Computed values

With r2SCAN, we obtain for a (0001)-oriented surface of ordered Na$_{0.5}$Li$_{1.5}$S [#164] (remark: may be polar) a surface formation energy of 1.0 J/m^2. Calculations on a (010)-oriented surface of Ag$_3$CuTeS [#4] with r2SCAN+rVV10 yield a surface formation energy of 0.5 J/m^2. Calculations on a ($\bar{2}$11)-oriented surface of Be$_4$Ni$_3$Al$_5$O$_{16}$ [#1] with r2SCAN (remark: may be polar) yield a surface formation energy of 1.9 J/m^2. Calculations on a (001)-oriented surface of Fe$_2$Co$_4$AlGe [#38] with r2SCAN yield a surface formation energy of 2.2 J/m^2. With r2SCAN+rVV10, we obtain for a (10$\bar{1}$7)-oriented surface of Pb$_2$SbBr [#166] a surface formation energy of 0.4 J/m^2. Calculations on the (10-1) surface of As4Te4 [P21/c] with r2SCAN+rVV10 yield a surface formation energy of 0.2 J/m^2. Calculations on a (010)-oriented surface of ordered Rb$_{0.75}$Li$_{0.25}$BF$_4$ [#6] with r2SCAN yield a surface formation energy of 0.2 J/m^2. With r2SCAN+rVV10, we obtain for a (102)-oriented surface of gamma-SeO$_2$ (remark: perhaps lowered by a distortion) a surface formation energy of 0.7 J/m^2. Calculations on a (3$\bar{2}$$\bar{1}$2)-oriented surface of Sr$_7$Sc$_6$ZrO$_{18}$ [#148] with r2SCAN yield a surface formation energy of 1.2 J/m^2. With r2SCAN+rVV10, we obtain for a (0001)-oriented surface of Tl$_2$O [#164] a surface formation energy of 0.2 J/m^2. Calculations on a (100)-oriented surface of KNaHgGe [#11] with r2SCAN+rVV10 yield a surface formation energy of 0.4 J/m^2. Calculations on a (001)-oriented surface of MoFe$_3$Al$_8$ [#123] with r2SCAN yield a surface formation energy of 1.4 J/m^2.